| Formula | Space group | System | Functional | Remark | Result |
|---|---|---|---|---|---|
| Sr2SCl2 | R-3m | - | PET-OMat-S+D3(BJ) (machine-learned potential) | - | lowest optical phonon frequency at Γ (imaginary shown as negative) 70.53 cm⁻¹; isotropic average of the lattice thermal conductivity tensor at room temperature 2.884 W/(m·K); lattice thermal conductivity κ⊥ (normal to c) at room temperature 3.799 W/(m·K); lattice thermal conductivity in the c direction at room temperature 1.054 W/(m·K); average lattice thermal conductivity of the isotopically pure crystal at room temperature 2.903 W/(m·K) |
| inverse Heusler Mn2CoSi | F-43m | - | RPA@PBEsol | doubtful: it includes the strain energy of another functional's geometry | formation energy from the elements -0.32 eV per atom |
| ordered Sn0.25Si0.25Ge0.5 | R3m | under 2 GPa | DFT-r2SCAN | - | mean atomic volume 24.2 Å³/atom |
| GeSi6C | P3m1 | +1.5% biaxial strain parallel to (0001) | GFN1-xTB (tight binding) | - | E_strain 5.359 meV atom⁻¹; direction-averaged in-plane stress σip (positive for tension) 2.945 GPa |
| V4MoAl | P4/mmm | at 2 GPa | DFT-r2SCAN | - | relative volume variation -1.044 % |
| cesium iridium selenide (CsIrSe2) | R-3m | - | RPA@r2SCAN | - | formation energy from the elements -0.73 eV per atom |
| ordered Sn0.5Ge0.5O2 | I41md | - | optB88-vdW | - | formation energy from the elements -1.83 eV per atom |
| ZrPtSTe3 | Pm | - | r2SCAN+D3(BJ) | - | lattice parameter a 6.140 angstrom; b-axis lattice constant 3.867 angstrom; lattice constant c 6.475 angstrom; ρ 7.572 g/cm³; average nearest-neighbor distance ⟨dNN⟩ 2.597 angstrom; average nearest-neighbor distance around Te (CN = 3) 2.841 angstrom |
| chromium selenide (CrSe2) | Pa-3 | in the unit cell of CrS2 | r2SCAN+rVV10 | - | magnetization M 0.70 μB per atom |
| In4AlN2As3 | R3m | - | DFT-HSE06 | - | mean density of states in a window of roughly ±0.2 eV centred on EF 0.073 states/eV per atom |
| ordered HgSe0.5Te0.5 | R3m | +4.5% biaxial strain parallel to (11-20) | DFT-r2SCAN | - | theoretical E_gap 0.00 eV |
| Mg6Se5O | P31m | - | DFT-PBEsol | - | mean electronic dielectric constant ε∞ 4.858; isotropic average of the lattice thermal conductivity tensor at room temperature 5.022 W/(m·K); lattice thermal conductivity κ⊥ (normal to c) at room temperature 4.851 W/(m·K); lattice thermal conductivity in the c direction at room temperature 5.363 W/(m·K); average lattice thermal conductivity of the isotopically pure crystal at room temperature 5.184 W/(m·K); directionally averaged long-wavelength refractive index 2.204 |